- m-hafnium dioxide, Sn$_{\mathrm{Hf}}$-Sc$_{\mathrm{Hf}}$ complex, charge 0, spin 1/2, about C1 symmetry, nucleus: Hf with 7 O at 2.04 to 2.23 Å, 2.23 Å from the atom with the most spin: PBEsol on HSE06 geometries (remark: the isotropic part lacks core polarization) Hf-177 isotropic HFCC -10.9 MHz, ¹⁷⁷Hf dipolar HFC A$_{dip}$ (A∥ = A$_{iso}$ + 2A_dip) -0.36 MHz
- HfZrO4 (space group Pc), Ta on Hf's site next to interstitial H, polar orthorhombic phase, Hf and Zr in alternate (001) planes, charge +1, spin 1/2, about C1 symmetry, nucleus: Hf with 7 O at 2.08 to 2.21 Å and 1 H at 2.44 Å, 3.85 Å from the atom with the most spin: DD-PBE0 on HSE06 geometries (remark: hardly checked against measurements for such a metal; this charge is never the stable one; the isotropic part lacks core polarization) Hf-177 isotropic HFCC 3.75 MHz, ¹⁷⁷Hf dipolar HFC A$_{dip}$ (A∥ = A$_{iso}$ + 2A_dip) 0.40 MHz